Computed values

At the HSE06-D3(BJ)//r2SCAN+rVV10 with a CCSD(T) cluster correction level, the etch step (*O)SiF3 + HCOOH(g) → *OH + SiF3(OCHO)(g) (HCOOH breaking the last Si-O back bond; once the site has reacted with 2 HF) on amorphous SiO₂ surface with a coverage of 4.1 OH/nm² (Si site with initial Si-F bond lengths of 1.56, 1.57 and 1.57 Å and Si-O of 1.60 Å, cleavage of the 1.60 Å bond, 1.45 nm² surface cell) (remark: not checked against measurements; a better way to the gas may need less; one patch of a glass that a learned potential made; one site of one small amorphous model; the surface is metastable, as it has a lower form) shows a desorption energy of the gaseous product of 0.37 eV.